Computed values

* TaNiP (Pnma), (210) surface: DFT-r2SCAN ΔE_ads of undissociated CH4 at the r²SCAN level -0.24 eV
* cubic Ta4C3N(100) surface (Pm-3m, #221): DFT-r2SCAN ΔE_ads of undissociated CH4 at the r²SCAN level -0.10 eV
* Y2PaRu (Pnma), (031) surface: DFT-r2SCAN ΔE_ads of undissociated CH4 at the r²SCAN level -0.18 eV
* trigonal strontium oxide (SrO) (P-3m1, #164), (01-13) face: DFT-r2SCAN ΔE_ads of undissociated CH4 at the r²SCAN level -0.23 eV
* orthorhombic La3Ru(010) surface (Pnma, #62): DFT-r2SCAN ΔE_ads of undissociated CH4 at the r²SCAN level -0.10 eV
* B20 rhodium silicide(100) surface: DFT-r2SCAN ΔE_ads of undissociated CH4 at the r²SCAN level -0.12 eV
* orthorhombic LaRu(010) surface (Cmcm, #63): DFT-r2SCAN ΔE_ads of undissociated CH4 at the r²SCAN level -0.11 eV
* tetragonal LaNiGe(112) surface (I41md, #109): DFT-r2SCAN ΔE_ads of undissociated CH4 at the r²SCAN level -0.18 eV
* C-type neodymium oxide(111) surface: DFT-r2SCAN ΔE_ads of undissociated CH4 at the r²SCAN level -0.21 eV
* orthorhombic TbPtGa(101) surface (Pnma, #62): DFT-r2SCAN ΔE_ads of undissociated CH4 at the r²SCAN level -0.27 eV
* NdIrIn (P-62m), (11-21) surface: DFT-r2SCAN ΔE_ads of undissociated CH4 at the r²SCAN level -0.19 eV
* rhombohedral InTa4Se8(11-20) surface (R3m, #160): DFT-r2SCAN ΔE_ads of undissociated CH4 at the r²SCAN level -0.43 eV
* Ir3S8 (R-3), (10-11) surface: DFT-r2SCAN ΔE_ads of undissociated CH4 at the r²SCAN level -0.11 eV
* orthorhombic HfTi2O6(110) surface (Pbcn, #60): DFT-r2SCAN ΔE_ads of undissociated CH4 at the r²SCAN level -0.29 eV
* orthorhombic Nb5Ge4(101) surface (Pnma, #62): DFT-r2SCAN ΔE_ads of undissociated CH4 at the r²SCAN level -0.21 eV
* tetragonal ThB2C2(001) surface (P4/mbm, #127): DFT-r2SCAN ΔE_ads of undissociated CH4 at the r²SCAN level -0.08 eV
* tetragonal NaAlGeO4(100) surface (I-4, #82): DFT-r2SCAN ΔE_ads of undissociated CH4 at the r²SCAN level -0.25 eV
* tetragonal Y5Ir3(211) surface (P4/ncc, #130): DFT-r2SCAN ΔE_ads of undissociated CH4 at the r²SCAN level -0.25 eV
* orthorhombic Y3Ru(010) surface (Pnma, #62): DFT-r2SCAN ΔE_ads of undissociated CH4 at the r²SCAN level -0.13 eV
* Mg4CrRhV6O16 (R-3m), (10-14) surface: DFT-r2SCAN ΔE_ads of undissociated CH4 at the r²SCAN level -0.29 eV
* monoclinic CoSnIrTe2S(001) surface (P21, #4): DFT-r2SCAN ΔE_ads of undissociated CH4 at the r²SCAN level -0.15 eV
* Sr2NF (Pnma), (101) surface: DFT-r2SCAN ΔE_ads of undissociated CH4 at the r²SCAN level -0.15 eV
* rhombohedral Li8HfO6(2-1-13) surface (R-3, #148): DFT-r2SCAN ΔE_ads of undissociated CH4 at the r²SCAN level -0.10 eV
* rhombohedral MgHf7C4N4(01-12) surface (R3m, #160): DFT-r2SCAN ΔE_ads of undissociated CH4 at the r²SCAN level -0.15 eV
* α-RhBi4(211) surface: DFT-r2SCAN ΔE_ads of undissociated CH4 at the r²SCAN level -0.18 eV
* monoclinic SnIrTe(001) surface (P21/c, #14): DFT-r2SCAN ΔE_ads of undissociated CH4 at the r²SCAN level -0.08 eV
* monoclinic AgCd2GaSe2S2(010) surface (Cm, #8): DFT-r2SCAN ΔE_ads of undissociated CH4 at the r²SCAN level -0.13 eV
* tetragonal TiNi8InGa6(101) surface (P4/mmm, #123): DFT-r2SCAN ΔE_ads of undissociated CH4 at the r²SCAN level -0.24 eV
* orthorhombic IrPd4Cu9Ga2(041) surface (Cmmm, #65): DFT-r2SCAN ΔE_ads of undissociated CH4 at the r²SCAN level -0.08 eV
* tetragonal YTiGe(001) surface (P4/nmm, #129): DFT-r2SCAN ΔE_ads of undissociated CH4 at the r²SCAN level -0.13 eV
* hexagonal LaIrIn(11-21) surface (P-62m, #189): DFT-r2SCAN ΔE_ads of undissociated CH4 at the r²SCAN level -0.16 eV
* orthorhombic TmTcN2(103) surface (Pnma, #62): DFT-r2SCAN ΔE_ads of undissociated CH4 at the r²SCAN level -0.24 eV